Calculated properties

Calculations on interstitial O near the interface of SiO2 on the polar faces of 4H-SiC (0.6 Å into the amorphous SiO2 from interface 2, the C face, (000-1), of 4H-SiC against SiO2, bonded to 1 C + 2 Si at charge +2, bonded to 2 Si at charge -2) with HSE06 (remark: one site in one model; a metastable level; this method missed its lab check; includes rebonding) yield a vertical -1 → 0 trap level referenced to the VBM of 4H-SiC of 0.43 eV, an energy gained by relaxing the defect in charge state 0 from the geometry of charge state -1 of 2.69 eV and a 1D configuration coordinate offset ΔQ, charge states 0/-1 of 7.2 amu^½ Å.